r²SCAN+U run on FeYGe₂O₇ in C2/m finished: electrons per atom (filled shells, Ge 4p) = 0.9, band centre from the valence band top (filled shells, Ge 4p) = -4.11 eV, electrons per atom (filled shells, O 2p) = 5.0, band centre from the valence band top (filled shells, O 2p) = -2.42 eV
r²SCAN+rVV10 run on PaEuAs₂ in R3̄m finished: field gradient Vzz (Eu) = -2.38 ×10²¹ V/m², field gradient's asymmetry (Eu) = 0.00, quadrupole coupling size (Eu) = 51.9 MHz, highest NQR line (Eu) = 15.6 MHz, field gradient Vzz (As) = 0.96 ×10²¹ V/m², field gradient's asymmetry (As) = 0.00
DFT-r2SCAN run on AlIn₈La₂ in P4/mmm finished: mean Bader charge (La) = 1.26 e, mean Bader charge (In) = -0.38 e, mean Bader charge (Al) = 0.54 e
r²SCAN+rVV10 run on NbCuK₂S₄ in Fddd finished: energy above hull = 7 meV/atom, cohesive energy = 4.35 eV/atom, density = 2.95 g/cm³